DFT results

[r2SCAN meta-GGA] Pt5GeSi (space group P4/mmm, tetragonal): bare Drude plasma energy = 2.54 eV, smallest eigenvalue of the unscreened plasma frequency tensor = 2.48 eV, lowest bulk plasmon energy = 17.04 eV, α_s (opaque sample) = 39 %, daylight transmittance of a 10 nm film = 11 %, hyperbolic window width = 0.00 eV
[r2SCAN meta-GGA] TiTa2Nb2B6 (space group Cmmm, orthorhombic): bare Drude plasma energy = 4.27 eV, smallest eigenvalue of the unscreened plasma frequency tensor = 4.05 eV, lowest bulk plasmon energy = 22.85 eV, α_s (opaque sample) = 43 %, daylight transmittance of a 10 nm film = 26 %, hyperbolic window width = 0.00 eV
[r2SCAN meta-GGA] Fe2NiGaN (space group P4/mmm, tetragonal): bare Drude plasma energy = 2.48 eV, smallest eigenvalue of the unscreened plasma frequency tensor = 2.21 eV, lowest bulk plasmon energy = 16.00 eV, α_s (opaque sample) = 50 %, daylight transmittance of a 10 nm film = 23 %, hyperbolic window width = 0.00 eV
[r2SCAN meta-GGA] BaRu2B2 (space group I4/mmm): bare Drude plasma energy = 2.29 eV, smallest eigenvalue of the unscreened plasma frequency tensor = 0.74 eV, lowest bulk plasmon energy = 12.57 eV, α_s (opaque sample) = 61 %, daylight transmittance of a 10 nm film = 38 %, hyperbolic window width = 0.00 eV
[r2SCAN meta-GGA] YRh2Ga (space group R-3m, rhombohedral): bare Drude plasma energy = 2.92 eV, smallest eigenvalue of the unscreened plasma frequency tensor = 2.36 eV, lowest bulk plasmon energy = 12.73 eV, −ε′/ε″ (633 nm) = 0.19, α_s (opaque sample) = 37 %, daylight transmittance of a 10 nm film = 20 %
[r2SCAN meta-GGA] HfRh2Au (space group P4/mmm, tetragonal): bare Drude plasma energy = 4.25 eV, smallest eigenvalue of the unscreened plasma frequency tensor = 3.93 eV, lowest bulk plasmon energy = 13.15 eV, α_s (opaque sample) = 46 %, daylight transmittance of a 10 nm film = 13 %, hyperbolic window width = 0.00 eV
[r2SCAN meta-GGA] La2ZnGa (space group P4/mmm): bare Drude plasma energy = 3.52 eV, smallest eigenvalue of the unscreened plasma frequency tensor = 3.34 eV, lowest bulk plasmon energy = 12.05 eV, −ε′/ε″ (633 nm) = 0.12, α_s (opaque sample) = 38 %, daylight transmittance of a 10 nm film = 19 %
[r2SCAN meta-GGA] MnCoRh2 (space group P4/mmm, tetragonal): bare Drude plasma energy = 5.55 eV, smallest eigenvalue of the unscreened plasma frequency tensor = 5.35 eV, −ε′/ε″ (633 nm) = 0.18, α_s (opaque sample) = 38 %, daylight transmittance of a 10 nm film = 19 %, hyperbolic window width = 0.00 eV